Task: estimate the DFT (r2SCAN) result for A-type Y<sub>2</sub>O<sub>3</sub>.
Answer: frequency of the highest optical mode at Γ in the computed cell 503.0 1/cm

Task: estimate the DFT (r2SCAN) result for Al<sub>2</sub>Ga<sub>3</sub>N<sub>3</sub>O<sub>3</sub> in Pmm2, #25.
Answer: frequency of the highest optical mode at Γ in the computed cell 883.4 1/cm and E<sub>mix</sub> (ref. Al<sub>5</sub>N<sub>3</sub>O<sub>3</sub> and Ga<sub>5</sub>N<sub>3</sub>O<sub>3</sub>, both Pmm2) 24.58 meV per atom

Task: estimate the DFT (PBEsol) result for KNaHOCl in Pm, #6.
Answer: frequency of the highest optical mode at Γ in the computed cell 3647 1/cm and E<sub>mix</sub> (ref. K<sub>2</sub>HOCl and Na<sub>2</sub>HOCl, both P21/m) 8.084 meV per atom

Task: estimate the DFT (r2SCAN) result for Ba2NiPdO6 in P-3m1.
Answer: frequency of the highest optical mode at Γ in the computed cell 621.6 1/cm

Q: What does HSE06+D3 give for ordered Mo<sub>0.75</sub>W<sub>0.25</sub>S<sub>3</sub> in P4, #75?
A: The frequency of the highest optical mode at Γ in the computed cell is 591.8 1/cm.

Task: estimate the SevenNet-0+D3(BJ) (machine-learned potential) result for CuS<sub>2</sub>Cl in C222<sub>1</sub>, #20.
Answer: frequency of the highest optical mode at Γ in the computed cell 512.9 1/cm

Task: estimate the hybrid DFT (HSE06) result for MgGeZn<sub>2</sub>SO<sub>3</sub> in Pmm2, #25.
Answer: frequency of the highest optical mode at Γ in the computed cell 640.2 1/cm

Q: What does DFT (PBEsol) give for NbNO in C2/m, #12?
A: The frequency of the highest optical mode at Γ in the computed cell is 913.3 1/cm.

Q: What does hybrid DFT (HSE06) give for Tl2PbBr2I2 in C2/m?
A: The frequency of the highest optical mode at Γ in the computed cell is 114.7 1/cm.

Task: estimate the SevenNet-l3i5 (machine-learned potential) result for LaCo2Si2 in Fmmm.
Answer: frequency of the highest optical mode at Γ in the computed cell 346.2 1/cm

Q: What does DFT (r2SCAN) give for NaAuF<sub>4</sub> in C2/m, #12?
A: The frequency of the highest optical mode at Γ in the computed cell is 591.6 1/cm.

Task: estimate the MACE-MPA-0 (machine-learned potential) result for Sn<sub>2</sub>Sb<sub>2</sub>Te<sub>5</sub> in Cm, #8.
Answer: frequency of the highest optical mode at Γ in the computed cell 131.6 1/cm